Simulation summary

Within r²SCAN, K3 O8 Ta1 Ti2 (P-3m1, #164) is found to have an average Bader volume of K of 18.9 Å^3, an average Bader volume of Ti of 8.4 Å^3, an average Bader volume of Ta of 9.0 Å^3 and an average Bader volume of O of 16.8 Å^3.
Within r2SCAN+rVV10, C8H8Br2Pt (P2_1/c, #14) is found to have a formation energy relative to the convex hull of 185 meV/atom, an E_coh of 4.71 eV/atom, a density of 3.43 g/cm^3 and a DFT+SOC formation energy of 0.006 eV/atom.